Within DFT (r2SCAN), KTiO2 (R-3m, no. 166) (remark: the magnetic order is undecided) is found to have a maximum magnetic moment on an individual atom of 0.67 μ_B, a saturation magnetic polarisation Js of 0.00 T, a magnitude of the spin polarisation of the Fermi-level density of states of 0.00 % and an energy gain of the FM state over the most stable alternative spin configuration of -4 meV per magnetic atom. Within DFT (r2SCAN), MgAl10O16 (R3m, no. 160) is found to have a volume of 9.3 Å³/atom. Within DFT (r2SCAN), Cu21Mn3Si3O12(PO4)5 (P1, no. 1) is found to have a volume of 11.5 Å³/atom. Na9CaZr24N36 (P2/m, no. 10) was studied in DFT (r2SCAN), where its net magnetization equals 0.00 μ_B/atom. Li2Sn2Te3 (P-3m1, no. 164) was studied in DFT (r2SCAN), where its net magnetization equals 0.00 μ_B/atom. Within DFT (r2SCAN), YCo2Si2 (105) (I4/mmm, no. 139) (spin-restricted) is found to have a work function of 3.88 eV. The (001) surface of Y2Mg2Ni (I4/mmm) was studied in RPBE (remark: relaxed again to a volume 11% larger than its try's), where its hydrogen adsorption energy calculated with the RPBE functional equals -1.05 eV, its CO adsorption energy (RPBE) equals -2.52 eV and its energy of adsorption of H minus that of CO using the Hammer–Hansen–Nørskov revised PBE (RPBE) functional equals 1.47 eV. Within HSEsol, Ti2GeO6 (I41/amd) is found to have a net magnetization of 0.00 μ_B/atom. Within r2SCAN+rVV10, a neutral Cd monovacancy in Cd2Be3Se4S (P21, no. 4) (under cadmium-rich conditions) is found to have a defect formation energy of 3.68 eV. W3Ga (Pmma, no. 51) was studied in DFT (r2SCAN), where its E_f equals 0.20 eV per atom. CaTa2F12 (R-3, no. 148) was studied in r2SCAN+rVV10, where its energy barrier for interlayer sliding equals 1.44 meV Å⁻² and its interlayer slip barrier (harder-to-shear interface if there are two) equals 1.44 meV Å⁻². Within r2SCAN+rVV10, MnIn23As7TeSe24 (001) (Cm, no. 8) (remark: may be polar) is found to have a surface formation energy of 0.56 J/m². Al4Zr3Ta3N12 (R-3m, no. 166) was studied in DFT (r2SCAN), where its bulk elastic modulus equals 211 GPa. K2Ba3Mg2H12 (R-3m, no. 166) was studied in an estimate of Ce³⁺'s light (r2SCAN+U ΔSCF and a learned potential's force constants, scaled to measurement), where its est. Ce(III) 5d-to-4f transition energy in emission equals 1.90 eV. The (311) surface of V3Cr3C (Fd-3m) (no spin) was studied in DFT (r2SCAN), where its surface formation energy equals 3.45 J/m². scheelite-type SrWO4 (001) was studied in HSE06, as a correction to r2SCAN+rVV10, where its ionisation energy calculated with HSE06 equals 8.34 eV and its depth of the HSE06 conduction band minimum below the vacuum level equals 2.28 eV. MgPtSi (Pnma, no. 62) was studied in DFT (r2SCAN), where its net magnetization equals 0.00 μ_B/atom. BaPdCl6 (R-3) was studied in DFT (r2SCAN), where its bulk elastic modulus equals 23 GPa. Within r2SCAN+U, Sc2V3O8 (P-1, no. 2) is found to have a bulk elastic modulus of 188 GPa. Within hybrid DFT (HSE06), PbBi6O8(SO4)3 (P-1) is found to have a computed bandgap energy of 1.85 eV. Within hybrid DFT (HSE06), Ac3BiSc2S6 (Cmc21, no. 36) is found to have a computed bandgap energy of 0.65 eV. YGaO3 (Pnma, no. 62) was studied in hybrid DFT (HSE06), where its computed bandgap energy equals 4.73 eV. Within DFT (r2SCAN), Rb2La2Ti3O10 (P21/c, no. 14) is found to have a theoretical density of 5.38 g/cm3, a decomposition energy (negative if stable) of -28 meV atom⁻¹ and a cohesive energy per atom of 6.36 eV per atom. CdZnP4 (P41, no. 76) was studied in hybrid DFT (HSE06), where its computed smallest direct gap equals 2.27 eV and its computed electronic band gap Eg with SOC included equals 2.13 eV. Within DFT (r2SCAN), BaNb2O4 (P63/mmc, no. 194) is found to have a volume of 14.4 Å³/atom. Nd2Ti2O7 (Fd-3m, no. 227) was studied in DFT (r2SCAN), where its E_f equals -3.55 eV per atom. Within hybrid DFT (HSE06), LiReO4 (Cmcm, no. 63) is found to have a computed smallest direct gap of 5.78 eV, a theoretical density of 5.02 g/cm3 and a decomposition energy (negative if stable) of 25 meV atom⁻¹. Measurements on LiReO4 (P-1) find a density of 4.81 g/cm³. Ni2Pt (P21/m, no. 11) was studied in DFT (r2SCAN), where its maximum magnetic moment on an individual atom equals 0.99 μ_B, its saturation magnetic polarisation Js equals 0.63 T, its magnitude of the spin polarisation of the Fermi-level density of states equals 63 % and its energy gain of the FM state over the most stable alternative spin configuration equals 14.2 meV per magnetic atom. Within DFT (r2SCAN), Sc17SnSe18S18 (P1, no. 1) is found to have a volume of 21.7 Å³/atom. V3O4 (P1, no. 1) was studied in r2SCAN+U, where its computed smallest direct gap equals 0.76 eV. Ca2TiO3 (P63/mmc) was studied in DFT (r2SCAN), where its theoretical density equals 4.05 g/cm3 and its cohesive energy per atom equals 5.82 eV per atom. Sc4AsTe3 (Cmmm, no. 65) was studied in r2SCAN+rVV10, where its E_f equals -1.42 eV per atom.